{"compound": "AlBa2Zn", "space_group": "R3m", "system": "indium atom occupying an aluminum lattice site (InAl), 1 out of 7", "method": "r²SCAN+D3(BJ)-ATM", "near-Fermi-level density of states (DOS, window half-width ≈ 0.4 eV) [states/eV per atom]": 0.972}
{"compound": "Ru2NiAg", "space_group": "Cmmm", "method": "DFT-PBEsol", "near-Fermi-level density of states (DOS, window half-width ≈ 0.4 eV) [states/eV per atom]": 1.424}
{"compound": "Ba4I2STe", "space_group": "Cmmm", "method": "DFT-PBEsol", "near-Fermi-level density of states (DOS, window half-width ≈ 0.4 eV) [states/eV per atom]": 0.374}
{"compound": "AlAsIn2N2", "space_group": "P3m1", "system": "sulfur atom occupying an arsenic lattice site (SAs), 1 out of 4", "method": "DFT-HSE06", "near-Fermi-level density of states (DOS, window half-width ≈ 0.4 eV) [states/eV per atom]": 0.057}
{"compound": "Mo3S5Se3Ti", "space_group": "Cm", "system": "indium atom occupying a molybdenum lattice site (InMo) (site 3 of 3), 1 out of 6", "method": "HSE06+D3(BJ)", "near-Fermi-level density of states (DOS, window half-width ≈ 0.4 eV) [states/eV per atom]": 0.219}
{"compound": "AlCr6P", "space_group": "Pm-3", "system": "iron atom occupying a chromium lattice site (FeCr), 1 out of 24", "method": "GAM", "near-Fermi-level density of states (DOS, window half-width ≈ 0.4 eV) [states/eV per atom]": 0.773}
{"compound": "Zr2PtPdGa2", "space_group": "P-6m2", "system": "neutral Pt-on-Zr antisite, 36-atom cell", "method": "r²SCAN+SOC", "near-Fermi-level density of states (DOS, window half-width ≈ 0.4 eV) [states/eV per atom]": 0.554}
{"compound": "MoAs2", "space_group": "Cmc21", "system": "neutral As vacancy (4-fold site), 36-atom cell", "method": "DFT-PBEsol", "near-Fermi-level density of states (DOS, window half-width ≈ 0.4 eV) [states/eV per atom]": 0.411}
{"compound": "IrCo6Pt", "space_group": "P-6m2", "system": "neutral N interstitial, 24-atom cell", "method": "HSEsol", "near-Fermi-level density of states (DOS, window half-width ≈ 0.4 eV) [states/eV per atom]": 0.310, "spin polarization P close to the Fermi level [%]": -35.14, "largest single-site spin moment (m_max) [μ_B]": 2.223}
{"compound": "B8 aluminum phosphide", "method": "DFT-PBEsol", "remark": "doubtful", "near-Fermi-level density of states (DOS, window half-width ≈ 0.4 eV) [states/eV per atom]": 0.196}
{"compound": "FeCoPd2P2", "space_group": "P-4m2", "system": "Sb substituting for P, 1 in 8", "method": "mBEEF", "near-Fermi-level density of states (DOS, window half-width ≈ 0.4 eV) [states/eV per atom]": 0.560}
{"compound": "AgSn2InTe4", "space_group": "P2/m", "system": "neutral Sn-on-Te antisite (next to 1 Ag, 2 In and 3 Sn), 32-atom cell", "method": "DFT-PBEsol", "near-Fermi-level density of states (DOS, window half-width ≈ 0.4 eV) [states/eV per atom]": 0.375}
{"compound": "In2PPt8", "space_group": "P4/mmm", "method": "mBEEF", "near-Fermi-level density of states (DOS, window half-width ≈ 0.4 eV) [states/eV per atom]": 0.439}
{"compound": "W2Sn2S7Se", "space_group": "Cm", "system": "neutral Sn-on-W antisite, 36-atom cell", "method": "DFT-HSE06", "near-Fermi-level density of states (DOS, window half-width ≈ 0.4 eV) [states/eV per atom]": 0.194}
{"compound": "Hf3In4", "space_group": "P4/mbm", "system": "scandium atom occupying a hafnium lattice site (ScHf) (10-fold site), 1 out of 12", "method": "DFT-r2SCAN", "near-Fermi-level density of states (DOS, window half-width ≈ 0.4 eV) [states/eV per atom]": 0.605}
{"compound": "Rh3Al", "space_group": "P4/mbm", "system": "Pb substituting for Al, 1 in 8", "method": "DFT-PBEsol", "near-Fermi-level density of states (DOS, window half-width ≈ 0.4 eV) [states/eV per atom]": 0.865}
{"compound": "monoclinic C5Nb6", "space_group": "C2/m", "method": "DFT-PBEsol", "near-Fermi-level density of states (DOS, window half-width ≈ 0.4 eV) [states/eV per atom]": 0.343}
{"compound": "InBi", "space_group": "P-6m2", "system": "Ge substituting for In, 1 in 18", "method": "DFT (LDA)", "remark": "doubtful: the cells may differ in a second way, such as a distortion that only some of them made, so their differences needn't come from the stated change", "near-Fermi-level density of states (DOS, window half-width ≈ 0.4 eV) [states/eV per atom]": 0.495}
{"compound": "InRhZr", "space_group": "Amm2", "method": "DFT (LDA)", "near-Fermi-level density of states (DOS, window half-width ≈ 0.4 eV) [states/eV per atom]": 0.758}
{"compound": "La2ScPd4Sb3", "space_group": "C222", "system": "Y substituting for La, 1 in 6", "method": "rMS-RPBEl", "near-Fermi-level density of states (DOS, window half-width ≈ 0.4 eV) [states/eV per atom]": 0.487}
{"compound": "Pt2Cu2Al", "space_group": "R-3m", "system": "neutral Al vacancy, 35-atom cell", "method": "DFT-r2SCAN", "near-Fermi-level density of states (DOS, window half-width ≈ 0.4 eV) [states/eV per atom]": 0.518}
{"compound": "Mo3RuFe8", "space_group": "P3m1", "system": "neutral Mo vacancy (next to 12 Fe, 1 Mo and 3 Ru), 36-atom cell", "method": "DFT-r2SCAN", "near-Fermi-level density of states (DOS, window half-width ≈ 0.4 eV) [states/eV per atom]": 0.838, "spin polarization P close to the Fermi level [%]": -11.63, "total spin magnetic moment of the cell [μ_B]": 65.01, "largest single-site spin moment (m_max) [μ_B]": 2.813}
{"compound": "Mo3NbS3Se5", "space_group": "Cm", "system": "chlorine atom occupying a sulfur lattice site (ClS) (next to 2 Mo and 1 Nb), 1 out of 6", "method": "HSE06+D3(BJ)", "near-Fermi-level density of states (DOS, window half-width ≈ 0.4 eV) [states/eV per atom]": 0.152}
{"compound": "Al9CaIr2", "space_group": "P6/mmm", "method": "DFT-r2SCAN", "near-Fermi-level density of states (DOS, window half-width ≈ 0.4 eV) [states/eV per atom]": 0.163}